(2×1)-reconstructed Ge(100) surface with each dimer atom capped by one H, surface Ge atom (bonded to 3 Ge, and to Al of the adsorbate; 0.1 Å above the adsorbate-free surface's top heavy atom) beside the adsorbed product of the step Ge-H* + AlMe3 → Ge-AlMe2* + CH4, coverage 0.78 × 10¹⁴ cm⁻²; r2SCAN+rVV10 (remark: the product may have lower forms); length of the shortest germanium–germanium bond: 2.46 Å; maximum bond distance r<sub>max</sub>(Ge–Ge): 2.51 Å; Ge–Al(ads) bond length: 2.47 Å